Calculated properties

a rearranged form of amorphous Al2O3 with F, after replacing 3.6 O per nm² by 2 F each, 1.11 nm² cell | r2SCAN+rVV10 (remark: a rebuilt layer, which a real surface needn't reach; one patch of a glass that a learned potential made) | mean Al–O back-bond length before modification, for back bonds that stay intact, surface Al bonded to 1 of the added F 1.801 Å | mean Al–O back-bond length after modification, intact back bonds of surface Al bonded to 1 added F 1.763 Å